originally adsorbate-free (111) facet of bixbyite Y₂O₃ after an uptake of 6.2 HBr per nm², 1.94 nm² slab cell
functional: r²SCAN+rVV10
remark: a rebuilt layer, which a real surface needn't reach; from a provisional projection
mean Br-Y ICOHP (added Br bonded to 3 Y): -2.15 eV
mean Br-Y bond order ICOBI (added Br bonded to 3 Y): 0.34